| Compound | Case | Functional | Remark | Result |
|---|---|---|---|---|
| bare W(110) substrate | ordered monolayer of the phosphonic acid C6H7O3P (R-PO(OH)2 → RPO3H* + ½ H2, R = phenyl), molecular coverage 4.72 nm⁻², 2 per periodic cell | optB88-vdW on rev-vdW-DF2 geometries | this kind of calculation missed its lab check; such changes were mostly too negative; noisy by about 0.05 eV | work function shift relative to the uncoated surface -3.06 eV |
| clean TiO₂ anatase (101) | ordered monolayer of the alcohol C18H38O (R-OH → RO* + H*, R = octadecyl, H* on a surface anion), molecular coverage 5.17 nm⁻², 2 per periodic cell | r²SCAN+rVV10 on rev-vdW-DF2 geometries | this kind of calculation missed its lab check; such changes were mostly too negative; protons moved, so the layer isn't quite the equation's product | work function change upon coating (vacuum level shift, no band bending) -1.74 eV |
| bare Mo(110) substrate | ordered monolayer of the alkyne C8H6 (R-C≡CH → RCC* + ½ H2, R = phenyl), molecular coverage 4.77 nm⁻², 2 per periodic cell | optB88-vdW on rev-vdW-DF2 geometries | this kind of calculation missed its lab check; such changes were mostly too negative; noisy by about 0.05 eV | work function shift relative to the uncoated surface -0.72 eV |
| Si(111) with every atop Si site capped by one H atom | ordered monolayer of the alkene C12H7F17 (Si-H* + R-CH=CH2 → Si-CH2CH2R*, R = 1H,1H,2H,2H-perfluorodecyl), molecular coverage 2.61 nm⁻², 1 per periodic cell | BEEF-vdW on rev-vdW-DF2 geometries | this kind of calculation missed its lab check; such changes were mostly too negative | work function change upon coating (vacuum level shift, no band bending) 0.53 eV |
| adsorbate-free α-Al₂O₃(0001) | ordered monolayer of the sulfonic acid C18H38O3S (R-SO3H → RSO3* + H*, R = octadecyl, H* on a surface anion), molecular coverage 5.11 nm⁻², 1 per periodic cell | BEEF-vdW on rev-vdW-DF2 geometries | this kind of calculation missed its lab check; such changes were mostly too negative | work function change upon coating (vacuum level shift, no band bending) -1.94 eV |
| bare Cu2O(111) | ordered monolayer of the amine C18H39N (R-NH2 → RNH2*, R = octadecyl), 4.84 molecules per nm², 3 per cell | BEEF-vdW on rev-vdW-DF2 geometries | this kind of calculation missed its lab check; such changes were mostly too negative; a non-stoichiometric surface may be more stable; not every molecule is bonded to the surface; includes a rearrangement of the surface | work function change upon coating (vacuum level shift, no band bending) -2.50 eV |
| bare Cu(111) | ordered monolayer of the phosphonic acid C6H6F9O3P (R-PO(OH)2 → RPO3H* + ½ H2, R = 1H,1H,2H,2H-perfluorohexyl), 3.04 molecules per nm², 1 per cell | rev-vdW-DF2 | this kind of calculation missed its lab check; such changes were mostly too negative | work function shift relative to the uncoated surface 0.38 eV |
| bare Ag(111) substrate | ordered monolayer of the thiol C18H38S (R-SH → RS* + ½ H2, R = octadecyl), molecular coverage 3.97 nm⁻², 2 per periodic cell | BEEF-vdW on rev-vdW-DF2 geometries | this kind of calculation missed its lab check; without the metal adatoms that real thiolates bind; such changes were mostly too negative | work function shift relative to the uncoated surface -0.56 eV |
| bare Ir(111) | ordered monolayer of the phosphonic acid C8H19O3P (R-PO(OH)2 → RPO3H* + ½ H2, R = octyl), 5.24 molecules per nm², 1 per cell | optB88-vdW on rev-vdW-DF2 geometries | this kind of calculation missed its lab check; such changes were mostly too negative; noisy by about 0.05 eV | work function shift relative to the uncoated surface -2.70 eV |
| bare (1̄11)-oriented monoclinic HfO₂ surface | ordered monolayer of the thiol C11H25NS (R-SH → RS* + H*, R = 11-aminoundecyl, H* on a surface anion), molecular coverage 4.58 nm⁻², 2 per periodic cell | optB88-vdW on rev-vdW-DF2 geometries | this kind of calculation missed its lab check; such changes were mostly too negative; protons moved, so the layer isn't quite the equation's product | work function change upon coating (vacuum level shift, no band bending) -0.44 eV |
| OH/NH-terminated β-Si₃N₄(0001) (6.0 and 6.0 nm⁻², respectively) | ordered monolayer of the silanetriol C2H8O3Si (O-H* + R-Si(OH)3 → O-Si(OH)2R* + H2O, R = ethyl), molecular coverage 2 nm⁻², 1 per periodic cell | BEEF-vdW on rev-vdW-DF2 geometries | this kind of calculation missed its lab check; such changes were mostly too negative; the silanes aren't cross-linked | work function change upon coating (vacuum level shift, no band bending) -0.80 eV |
| bare (1̄11)-oriented monoclinic ZrO₂ surface | ordered monolayer of the carboxylic acid C13H26O2 (R-COOH → RCOO* + H*, R = dodecyl, H* on a surface anion), molecular coverage 4.51 nm⁻², 2 per periodic cell | BEEF-vdW on rev-vdW-DF2 geometries | this kind of calculation missed its lab check; such changes were mostly too negative | work function change upon coating (vacuum level shift, no band bending) -1.18 eV |
| α-quartz SiO2(0001) with 9.7 geminal silanols per nm² | ordered monolayer of the aminosilane C6H17NSi (O-H* + R-SiMe2(NMe2) → O-SiMe2R* + HNMe2, R = ethyl), 2.44 molecules per nm², 2 per cell | optB88-vdW on rev-vdW-DF2 geometries | this kind of calculation missed its lab check; such changes were mostly too negative | work function change upon coating (vacuum level shift, no band bending) -1.01 eV |
| bare Ta(110) substrate | ordered monolayer of the phosphonic acid C4H11O3P (R-PO(OH)2 → RPO3H* + ½ H2, R = butyl), molecular coverage 3.72 nm⁻², 2 per periodic cell | optB88-vdW on rev-vdW-DF2 geometries | this kind of calculation missed its lab check; such changes were mostly too negative; noisy by about 0.05 eV | work function shift relative to the uncoated surface -2.37 eV |
| unmodified TiN (100) surface | ordered monolayer of the phosphonic acid C6H7O3P (R-PO(OH)2 → RPO3H* + ½ H2, R = phenyl), molecular coverage 3.2 nm⁻², 2 per periodic cell | r²SCAN+rVV10 on rev-vdW-DF2 geometries | this kind of calculation missed its lab check; such changes were mostly too negative | work function shift relative to the uncoated surface -0.15 eV |
| bare Ru(0001) substrate | ordered monolayer of the sulfonic acid C8H18O3S (R-SO3H → RSO3* + ½ H2, R = octyl), molecular coverage 4.54 nm⁻², 2 per periodic cell | BEEF-vdW on rev-vdW-DF2 geometries | this kind of calculation missed its lab check; such changes were mostly too negative | work function shift relative to the uncoated surface -2.81 eV |
| bare Au(111) substrate | ordered monolayer of the phosphonic acid C4H11O3P (R-PO(OH)2 → RPO3H* + ½ H2, R = butyl), molecular coverage 3.92 nm⁻², 2 per periodic cell | optB88-vdW on rev-vdW-DF2 geometries | this kind of calculation missed its lab check; such changes were mostly too negative; noisy by about 0.05 eV; without the herringbone reconstruction | work function shift relative to the uncoated surface -1.04 eV |
| bare Co(0001) substrate | ordered monolayer of the amine C4H11N (R-NH2 → RNH2*, R = butyl), molecular coverage 5.44 nm⁻², 2 per periodic cell | r²SCAN+rVV10 on rev-vdW-DF2 geometries | this kind of calculation missed its lab check; such changes were mostly too negative | work function shift relative to the uncoated surface -3.28 eV |